{"compound": "Ga3AlP3Sb", "space_group": "R3m, No. 160", "system": "neutral phosphorus vacancy (next to 4 Ga), 32-atom cell", "method": "vdW-DF2", "remark": "doubtful: the moment doesn't fit the electron count, so bands are partly filled on this k-mesh", "net spin moment of the cell [μB]": 0.557, "largest spin moment on one atom [μB]": 0.077}
{"compound": "In4Al2NP5", "space_group": "Pm, No. 6", "system": "neutral interstitial phosphorus, 24-atom cell", "method": "LDA", "remark": "doubtful", "net spin moment of the cell [μB]": 0.324, "largest spin moment on one atom [μB]": 0.144}
{"compound": "Li4OBr2", "space_group": "I4/mmm", "system": "Zn substituting for Li (10-fold site), 1 in 36", "method": "PBEsol", "remark": "doubtful: the moment doesn't fit the electron count, so bands are partly filled on this k-mesh", "net spin moment of the cell [μB]": 0.750, "largest spin moment on one atom [μB]": 0.131}
{"compound": "Mn2Cr3AlS8", "space_group": "R-3m, No. 166", "system": "neutral interstitial sulfur, 28-atom cell", "method": "SOGGA11", "net spin moment of the cell [μB]": 2, "largest spin moment on one atom [μB]": 4.171}
{"compound": "chalcopyrite CdSiAs2", "space_group": "I-42d, No. 122", "system": "iron-on-cadmium substitution, 1 in 8", "method": "r2SCAN", "net spin moment of the cell [μB]": 4, "largest spin moment on one atom [μB]": 3.339}
{"compound": "AlBN2", "space_group": "Imm2, No. 44", "system": "zinc-on-boron substitution (site 1 of 3), 25% Zn", "method": "r2SCAN+D3(BJ)", "remark": "doubtful", "net spin moment of the cell [μB]": 0.166, "largest spin moment on one atom [μB]": 0.067}
{"compound": "Cs2VF6", "space_group": "Fm-3m, No. 225", "system": "iron-on-vanadium substitution, 1 in 4", "method": "BEEF-vdW", "net spin moment of the cell [μB]": 7, "largest spin moment on one atom [μB]": 4.133}
{"compound": "Mg2Cd4S3Se3", "space_group": "P2/m, No. 10", "system": "neutral interstitial fluorine atom, 24-atom cell", "method": "PBEsol", "remark": "doubtful: the moment doesn't fit the electron count, so bands are partly filled on this k-mesh", "net spin moment of the cell [μB]": 0.555, "largest spin moment on one atom [μB]": 0.153}